Computed values

| Crystal | Case | Method | Remark | Result |
|---|---|---|---|---|
| dissociation of adsorbed CH3C(O)CHCCH2 into adsorbed CH3C(O)CHCCH and H on Mo(321) | - | harmonic transition-state theory on optB88-vdW//rev-vdW-DF2 | the same calculation in rev-vdW-DF2 missed its lab check on barriers | log10 kf(200 °C) in s⁻¹ 9.3; log10 kf(300 °C) in s⁻¹ 10.0; log10 kf(400 °C) in s⁻¹ 10.5; log10 of the reverse rate constant in s⁻¹ at 300 °C, per site at unit coverages 1.0; log10 of the reactive sticking probability at 300 °C 0.0 |
| reaction Ru(EtCp)(dmpd)* → Ru(cyclo[C(CHCH3)CHCHCHCH])(dmpd)* + H* on Ru(0001) precovered with 7.5 NH per nm² | 1.59 nm² cell, dmpd: 2,4-dimethylpentadienyl | harmonic transition-state theory on r²SCAN+rVV10//rev-vdW-DF2 | the same calculation in rev-vdW-DF2 missed its lab check on clean surfaces' barriers; may be too fast, as any rise to the separated fragments isn't counted | log10 kf(200 °C) in s⁻¹ 5.4; log10 kf(300 °C) in s⁻¹ 6.6; log10 kf(400 °C) in s⁻¹ 7.4 |